ZrZnAl4 (space group Cmmm)
functional: r2SCAN
permittivity at 633 nm (ε1): -0.72
permittivity at 633 nm (ε2): 42

Sr3Pt2Ga9 (space group Immm)
functional: r2SCAN
permittivity at 633 nm (ε1): -3.8
permittivity at 633 nm (ε2): 21